DFT results

With r2SCAN+rVV10, we obtain for layered hexagonal (held flat) Al0.67Sc0.33N with Y on 8.33% of the cation sites (clamped to the wurtzite phase's (0001) plane at +1% biaxial strain, one quasi-random Al28Sc16Y4N48 cell) (remark: not checked against measurements) a total energy difference with respect to the wurtzite-phase film of 166.4 meV per formula unit.

Calculations on layered hexagonal Al0.75Sc0.25N alloyed with Y (8.33% of the cation sublattice), flat layers imposed (clamped to the wurtzite phase's (0001) plane at +1% biaxial strain, one quasi-random Al32Sc12Y4N48 cell) with r2SCAN+rVV10 (remark: not checked against measurements) yield a total energy difference with respect to the wurtzite-phase film of 213.8 meV per formula unit.

With r2SCAN+rVV10, we obtain for layered hexagonal AlN alloyed with Lu (8.33% of the cation sublattice), flat layers imposed (clamped to the wurtzite phase's (0001) plane at -2% biaxial strain, one quasi-random Al44Lu4N48 cell) (remark: not checked against measurements) a total energy difference with respect to the wurtzite-phase film of 568.1 meV per formula unit.

Calculations on layered hexagonal AlN alloyed with Sc (8.33% of the cation sublattice), flat layers imposed (clamped to the wurtzite phase's (0001) plane at -1% biaxial strain, one quasi-random Al44Sc4N48 cell) with DFT (LDA) (remark: not checked against measurements) yield a total energy difference with respect to the wurtzite-phase film of 426.0 meV per formula unit.